Simulation summary

r²SCAN+rVV10 gives C5H4CdN10 [#2] a hole effective mass along [100] of 1.0 mₑ.
r²SCAN+rVV10 gives KPuTeSe [#160] a shortest Pu–Se distance of 2.96 Å, a shortest Pu–Te distance of 3.14 Å and a shortest K–Se distance of 3.35 Å.